Formula	Symmetry	System	measured	Functional	Remark	Result
trizinc diphosphide	Pn-3m, cubic	keeping the Zn3As2 lattice	-	DFT-PBE	doubtful	electronic density of states near the Fermi level (within about 0.2 eV) 0.146 states/eV per atom
fcc aluminium	-	initial structure: fcc	shear modulus = 25.5 GPa (fcc), Young's modulus = 72 GPa (fcc, 293 K), C11 = 108.2 GPa (fcc), C12 = 62 GPa (fcc, single crystal, 298 K)	revPBE+D3(BJ)	-	electronic density of states near the Fermi level (within about 0.2 eV) 0.387 states/eV per atom; average band velocity magnitude at E_F 14.21 10⁵ m/s; polycrystalline shear modulus in the Voigt-Reuss-Hill approximation 41.93 GPa; modulus of elasticity (Hill average) 109.5 GPa; elastic constant C11 140.8 GPa; elastic constant C12 70.08 GPa
CaClMoS2	I-4m2, tetragonal	-	-	optB88-vdW	-	electronic density of states near the Fermi level (within about 0.2 eV) 0.570 states/eV per atom
C3Hf2NTi2	R3m, rhombohedral	external pressure of 12 GPa	-	TPSS	-	electronic density of states near the Fermi level (within about 0.2 eV) 0.176 states/eV per atom
CoMnO6Y2	P-6m2, hexagonal	-	-	DFT-PBEsol	not the ground state	electronic density of states near the Fermi level (within about 0.2 eV) 0.444 states/eV per atom; spin polarization near E_F -71.06 %; maximum site-projected spin moment 3.006 μ_B
As4MoNb	Cm, monoclinic	uniaxial strain ∥ [010]: -1.2%	-	SCAN	-	electronic density of states near the Fermi level (within about 0.2 eV) 0.453 states/eV per atom
molybdenum	Im-3m, cubic	external pressure of 6 GPa	Mo (Im-3m) at ambient pressure: melting point = 2890 K (marked uncertain)	DFT-PBEsol	-	electronic density of states near the Fermi level (within about 0.2 eV) 0.616 states/eV per atom; average band velocity magnitude at E_F 8.208 10⁵ m/s; T_m 3012 K
BiSb3Te6	Cm, monoclinic	(100) plane strained biaxially by +1%	-	DFT (LDA)	doubtful	electronic density of states near the Fermi level (within about 0.2 eV) 0.052 states/eV per atom
BCMn	P-6m2, hexagonal	-	-	LAK	-	electronic density of states near the Fermi level (within about 0.2 eV) 0.144 states/eV per atom; spin polarization near E_F -35.34 %; maximum site-projected spin moment 3.786 μ_B
CHfN2Zr2	P3m1, trigonal	(11-20) plane strained biaxially by -1%	-	PBE+rVV10L	-	electronic density of states near the Fermi level (within about 0.2 eV) 0.292 states/eV per atom
copper monoxide	P4_2/mmc, tetragonal	uniaxial strain ∥ [100]: -1%	-	DFT-PBEsol	-	electronic density of states near the Fermi level (within about 0.2 eV) 0.546 states/eV per atom; average band velocity magnitude at E_F 3.016 10⁵ m/s; strain-induced change in total energy 0.624 meV/atom; uniaxial stress (tension positive) -1.825 GPa
NbVN2	Pmma	-	-	DFT-PBE	-	electronic density of states near the Fermi level (within about 0.2 eV) 0.325 states/eV per atom
FeI2P2Ta	P-6m2, hexagonal	(0001) plane strained biaxially by +1.6%	-	vdW-DF-cx	-	electronic density of states near the Fermi level (within about 0.2 eV) 0.675 states/eV per atom; spin polarization near E_F -38.36 %; maximum site-projected spin moment 1.403 μ_B
TlGaTe2	P4/mmm	-	-	DFT (r2SCAN)	-	electronic density of states near the Fermi level (within about 0.2 eV) 0.562 states/eV per atom; average band velocity magnitude at E_F 5.082 10⁵ m/s
WAlN	P4/nmm	-	-	DFT (r2SCAN)	-	electronic density of states near the Fermi level (within about 0.2 eV) 0.263 states/eV per atom
Ag4CdSb2	R-3m, rhombohedral	-	-	vdW-DF-C09	-	electronic density of states near the Fermi level (within about 0.2 eV) 0.331 states/eV per atom
L10 GaTi	-	uniaxial strain ∥ [001]: +1.2%	-	DFT-PBEsol	-	electronic density of states near the Fermi level (within about 0.2 eV) 0.705 states/eV per atom; average band velocity magnitude at E_F 4.196 10⁵ m/s; strain-induced change in total energy 0.807 meV/atom; uniaxial stress (tension positive) 1.608 GPa
N3Sc2Y	I4/mmm, tetragonal	(110) plane strained biaxially by -1.5%	-	BLYP	-	electronic density of states near the Fermi level (within about 0.2 eV) 0.015 states/eV per atom
AuIn4Pt	R-3m, rhombohedral	(0001) plane strained biaxially by +0.75%	-	DFT-PBEsol	-	electronic density of states near the Fermi level (within about 0.2 eV) 0.350 states/eV per atom; strain-induced change in total energy 0.757 meV/atom; direction-averaged in-plane stress σ_ip (positive for tension) 0.830 GPa
H6ZnZr	R-3m, rhombohedral	external pressure of 5 GPa	-	vdW-DF2	doubtful	electronic density of states near the Fermi level (within about 0.2 eV) 0.038 states/eV per atom
ordered NbAs0.25P0.75	C2, monoclinic	(001) plane strained biaxially by -2%	-	DFT (LDA)	doubtful	electronic density of states near the Fermi level (within about 0.2 eV) 0.099 states/eV per atom; strain-induced change in total energy 20.05 meV/atom
CoRuTaTi	P4mm, tetragonal	-	-	DFT (r2SCAN)	-	electronic density of states near the Fermi level (within about 0.2 eV) 0.488 states/eV per atom; average band velocity magnitude at E_F 3.531 10⁵ m/s; spin polarization near E_F 47.76 %; maximum site-projected spin moment 1.636 μ_B
CN3Zr4	Pm-3m, cubic	(001) plane strained biaxially by -2.4%	-	DFT-PBEsol	-	electronic density of states near the Fermi level (within about 0.2 eV) 0.277 states/eV per atom; strain-induced change in total energy 30.27 meV/atom; direction-averaged in-plane stress σ_ip (positive for tension) -17.82 GPa
GeInSbTe4	I-4m2, tetragonal	keeping the GaGeSbTe4 lattice	-	DFT (LDA)	-	electronic density of states near the Fermi level (within about 0.2 eV) 0.396 states/eV per atom
ordered W0.5Mo0.5	Ama2, orthorhombic	(010) plane strained biaxially by -0.8%	-	optB88-vdW	-	electronic density of states near the Fermi level (within about 0.2 eV) 0.434 states/eV per atom
Al2Co	P-3m1, trigonal	external pressure of 4 GPa	-	DFT (r2SCAN)	-	electronic density of states near the Fermi level (within about 0.2 eV) 0.441 states/eV per atom; spin polarization near E_F -20.54 %; maximum site-projected spin moment 0.941 μ_B
EuHfP2	R-3m, rhombohedral	external pressure of 1.5 GPa	-	DFT-PBEsol	doubtful	electronic density of states near the Fermi level (within about 0.2 eV) 0.733 states/eV per atom; spin polarization near E_F 73.23 %
ordered Hf0.5Zr0.5SeTe	Pm, monoclinic	uniaxial strain ∥ [001]: -1.6%	-	PBE+D3(BJ)	-	electronic density of states near the Fermi level (within about 0.2 eV) 0.221 states/eV per atom; strain-induced change in total energy 1.940 meV/atom; uniaxial stress (tension positive) -1.393 GPa
gadolinium copper oxide	I4/mmm, tetragonal	uniaxial strain ∥ [110]: -1%	-	DFT-PBEsol	doubtful	electronic density of states near the Fermi level (within about 0.2 eV) 0.107 states/eV per atom; spin polarization near E_F 9.63 %
Ti2CdP2	P4mm	at 10 GPa	-	DFT-PBEsol	-	electronic density of states near the Fermi level (within about 0.2 eV) 0.875 states/eV per atom
BC2Hf3	I4/mmm, tetragonal	-	-	rev-vdW-DF2	-	electronic density of states near the Fermi level (within about 0.2 eV) 0.272 states/eV per atom
L10 FeNi	P4/mmm, tetragonal	uniaxial strain ∥ [100]: -0.5%	unstrained Fe0.5Ni0.5 (alloy, Fm-3m): ordered moment = 2.54 μB (single crystal, for Fe, 300 K, disordered, neutron scattering)	DFT-PBE	-	electronic density of states near the Fermi level (within about 0.2 eV) 0.629 states/eV per atom; average band velocity magnitude at E_F 4.534 10⁵ m/s; spin polarization near E_F -45.97 %; maximum site-projected spin moment 2.650 μ_B; strain-induced change in total energy 0.331 meV/atom; uniaxial stress (tension positive) -1.575 GPa